the first intermediate in the aqueous oxidation of the Si-H bond of SiH(SiH3)(OH)-H (a cluster model of silicon) by peracetic acid, 3 further explicit waters, etchant at 1 mol/L, multistep oxidation; at this point: adduct; ωB97M-V/SMD//B3LYP-D4; Wiberg bond order (WBO) of the silicon–hydrogen bond to the leaving group 0.78; intrinsic atomic orbital (IAO) charge on the Si center 0.91 e; IAO partial charge of the leaving hydrogen atom -0.28 e
hydrogen interstitial close to the amorphous HfO2/amorphous SiO2 interface, depth of 4.0 Å in amorphous HfO2 from interface 1, 1 O neighbor(s) in charge state +2, 3 Hf neighbor(s) in charge state -1; HSE06 (remark: one site in one model; a metastable level; the H stays a proton, with its electrons on the stack's own atoms; its depth differs with its charge; this method missed its lab check); (0/-1) charge transition level above the a-HfO2 VBM 2.40 eV; CTL (0/-1) depth below the a-HfO2 CBM 3.16 eV; (0/-1) charge transition level above the a-SiO2 VBM 3.16 eV; CTL (0/-1) depth below the a-SiO2 CBM 4.31 eV
N3Ta4 in I4/mmm, ordered-vacancy NaCl-type structure; r2SCAN; heat of formation -1.1 eV/atom
pristine (010) facet of β-phase Ga2O3, surface O atom (bonded to 3 Ga; level with the adsorbate-free surface's top heavy atom) beside reacted Si2Cl6 (split into Cl4Si2 (on O) and 2 × Cl (on Ga)), adsorbed at an areal density of 0.73/nm²; r2SCAN on r2SCAN+rVV10 geometries (remark: the surface is metastable, as it has a lower form; other products may be lower); atoms-in-molecules (AIM) charge on O in the ground state -1.25 e; atoms-in-molecules (AIM) charge on O with the core vacancy present and its charge counted -0.77 e
reaction MoCp(CO)2(NO)* → Mo(CO)2(NO)* + (Cp)* on Mo(321) precovered with 10.8 O per nm², supercell area of 1.67 nm²; harmonic transition-state theory on r2SCAN+rVV10//rev-vdW-DF2 (remark: the same calculation in rev-vdW-DF2 missed its lab check on clean surfaces' barriers; the surface itself rearranges; the layer rearranges into a higher form than its reference, and a lower one may exist; only an estimate, as no saddle converged; may be too fast, as any rise to the separated fragments isn't counted); 200 °C forward rate constant, log10(k/s⁻¹) -15.1; 300 °C forward rate constant, log10(k/s⁻¹) -10.1; 400 °C forward rate constant, log10(k/s⁻¹) -6.5; log10 of the reactive sticking probability at 300 °C, assuming no blocking by the layer -0.3
Zn-Ti co-doped wurtzite AlN with 8.33% Zn and 8.33% Ti on the cation sites, (0001)-oriented film at -3% biaxial strain, single Al40Zn4Ti4N48 special quasirandom structure, lowest unconstrained polarization-switching path found for 48 formula units; r2SCAN (remark: not checked against measurements; may be too low); energy barrier to polarisation reversal, ΔEb 85.7 meV per formula unit
zirconium orthosilicate (ZrSiO4) in I4_1/amd, As diffusing interstitially, path: the lowest for long-range travel along one line, charge +3; HSE06 (remark: a rival form or path lies close; not checked against measurements); pressure derivative of the migration barrier, dE_m/dP -0.2 Å^3; slope of migration energy vs. tensile biaxial strain in the (001) plane 37 meV/%; strain coefficient of the migration energy under uniaxial tension along [100] 18 meV/%
P21/c Hf0.5Zr0.5O2 co-doped with 6.25% Y on the cation sublattice and 3.12% H on the anion sublattice, fully relaxed Hf15Zr15Y2O62H2 supercell, one special quasi-random structure; HSE06 (remark: not checked against measurements); smallest of the three pseudocubic lattice parameters 5.157 Å; bpc (apc ≤ bpc ≤ cpc) 5.188 Å; maximum pseudocubic lattice parameter 5.328 Å
oxygen vacancy (V_O) close to the interface of ZnO(11-20) with amorphous Al2O3, at a depth of 1.7 Å in amorphous Al2O3 from interface 1, 3-fold coordinated by Al; HSE06 (remark: one site in one model; one charge is only metastable; a nearby site is lower; a lower state of another sort isn't counted; a lower structure may be missing; this method missed its lab check); (+2/0) charge transition level above the a-Al2O3 VBM 3.05 eV; CTL (+2/0) depth below the a-Al2O3 CBM 2.39 eV
α-cristobalite SiO2(101) slab with 4.9 single Si–OH groups per square nanometer of surface, reaction Si-O-H* + LaCp3 → Si-O-La(C5H5)2* + CpH (next cycle's ligand exchange; following O-H* + SiCl4 → O-SiCl3* + HCl and then O-SiCl3* + H2O → O-SiCl2(OH)* + HCl and then O-SiCl2(OH)* + H2O → O-SiCl(OH)2* + HCl and then O-SiCl(OH)2* + H2O → O-Si(OH)3* + HCl; the grafted Si is bonded to one O of the surface), cell area 1.63 nm²; r2SCAN+rVV10; energy of the slab's highest occupied state with respect to vacuum prior to reaction -7.95 eV; slab LUMO energy relative to vacuum before the reaction step -1.39 eV; outward dipole moment of the cell at the transition state relative to the unreacted surface 0.65 e Å
Si–Si bond cleavage in the silicon cluster model SiH2F-SiH3 by HF2⁻ in the presence of NH4⁺ in aqueous solution, associative route in 1 M pre-associated etchant with 3 extra explicit solvent waters; LC-ωPBE-D3(BJ)/SMD//B3LYP-D4 (remark: this method missed its lab check); activation free energy at 25 °C (largest rise from the reactants or any earlier minimum) 89.2 kJ/mol; log10 of the pseudo-first-order Eyring rate constant per bond in s⁻¹ at 25 °C and 1 mol/L preassociated etchant -2.8
rearranged bare C54-TiSi2(001) carrying 0.6 adsorbed S per nm², removal of one surface atom as Ti(g), 1.57 nm² supercell; RPBE//r2SCAN+rVV10 (remark: not checked against measurements; a rebuilt layer, which a real surface needn't reach; an upper bound); ΔE_removal at the most favorable site found, with any ligands drawn from the surface 7.20 eV
indium zinc oxide (amorphous, 1 In per 3 Zn), O atom (bonded to 4 Zn; 3.92 Å from the defect) at interstitial H (charge -1; as a hydroxyl; nearest metals Zn at 2.4 Å, Zn at 2.7 Å, Zn at 2.7 Å, In at 2.8 Å and In at 2.9 Å); HSE06 on r2SCAN geometries (remark: such values missed their lab check; a learned potential made the glass; it may ionize in a larger cell; metals trap two of the electrons, and in HSE06 such forms are almost never as stable as charge +1; includes a lasting rearrangement of the glass); ¹⁷O quadrupole coupling constant (C_Q) 1.68 MHz
short-circuited W(110)/HfO2(001)/W(110) capacitor with a polar Pca2_1 film, 8 cation planes thick, bcc W strained to fit the film, abrupt single-domain model, polarization counted from cubic fluorite, with 1/2 N added for each outermost cation at its top interface, polarized away from the top interface; LDA on r2SCAN+rVV10 geometries (remark: not checked against measurements; includes any change in the interface's reconstruction); nitridation energy of the stoichiometric interface (relative to N2 at 0 K, uncorrected) -2.51 eV per N added
O-site Cl in amorphous In-Zn mixed oxide ([In]:[Zn] = 1:2), O site with Zn–O = 1.88 Å and In–O = 2.03, 2.05 Å before defect formation; HSE06 (relaxed in HSE06) (remark: a learned potential made the glass; not checked against measurements; one site in one model; includes a lasting rearrangement of the glass); Fermi level, counted upwards from the conduction band minimum, at which the ion takes two electrons and parts into a neutral O vacancy and a distant ion (charge +1) 0.33 eV
a-In–Ga–Zn–O with cation ratio In:Ga:Zn = 10:1:1, O atom (neighbours In at 2.08 Å (which has 5 O), In at 2.18 Å (5 O), In at 2.27 Å (4 O), In at 2.35 Å (5 O); 2.91 Å from the defect) at an O vacancy holding two H (charge 0; as two H on metals; the missing O was bonded to 2 In and 1 Ga; nearest metals In at 1.8 Å, In at 2.1 Å, Ga at 2.9 Å, In at 3.2 Å and In at 3.5 Å); LAK on r2SCAN geometries (remark: such values missed their lab check; a learned potential made the glass); ¹⁷O quadrupole coupling constant (C_Q) 2.15 MHz; EFG asymmetry parameter η 0.58